With PET-MAD (a learned potential), we obtain for C diffusing via the O-Si⁴⁺-O path in amorphous SiO2 at a strain of +0.2% (model A, site 2, Si-O-Si bond angles of 119° and 171°) an energy change ΔE of the diffusion jump of 0.00958 eV and a hopping barrier of 2.67 eV.

With PET-MAD (a learned potential), we obtain for P migration along the Si⁰–Si²⁺–O path at the Si(001)/SiO2 interface (model B, entry 20, Si–Si bond length 2.36 Å, Si–O–Si bond angle 142°) an energy change ΔE of the diffusion jump of 0.951 eV and a hopping barrier of 1.60 eV.